Computed values

[DFT (r2SCAN)] Lu2Mg3O6 (space group R3m): shear modulus = 58 GPa, Young's modulus = 151 GPa
[DFT (r2SCAN)] Sc2Mg2Zr4Nb2Al9 (space group R-3m): shear modulus = 83 GPa, Young's modulus = 198 GPa
[DFT-PBEsol] Y2AcS4 (space group Cmcm): shear modulus = 37 GPa, Young's modulus = 96 GPa
[r2SCAN+rVV10] ZnGaGeAs3 (space group C2221, No. 20): shear modulus = 45 GPa, Young's modulus = 113 GPa
[DFT-PBEsol] Mo2TcSi (space group P42/n): shear modulus = 106 GPa, Young's modulus = 281 GPa
[DFT (r2SCAN)] La3As2S (space group Immm, No. 71): shear modulus = 44 GPa, Young's modulus = 111 GPa
[r2SCAN+rVV10] MgCdSi2As4 (space group I-4): shear modulus = 33 GPa, Young's modulus = 85 GPa
[DFT (r2SCAN)] Hf2GaSb3 (space group P-4m2, No. 115): shear modulus = 66 GPa, Young's modulus = 163 GPa